Computed values

Formula; Space group; Method; Result
La₂InGa; Fm3̄m; SevenNet-0 (machine-learned potential); "longitudinal speed of sound in a polycrystal 2.945 km/s; transverse speed of sound in a polycrystal 0.968 km/s; elastic Debye temperature 106.7 K"
Hf₇Ir; I4/mmm; HSE06 hybrid DFT; energy of formation -0.09 eV/atom